Within PBE, CGeSi4Sn2 [Cm] (remark: doubtful: it includes the strain energy of another functional's geometry) is found to have a mixing energy relative to Si2GeSn and Si2CSn in the Cm structure of 6.562 meV per atom.
C2GeSi6Sn3 [Cm] was studied in rev-vdW-DF2 (remark: doubtful: the cell and its end members may not have kept one structure), where its mixing energy relative to Si2GeSn and Si2CSn in the Cm structure equals 101.7 meV per atom.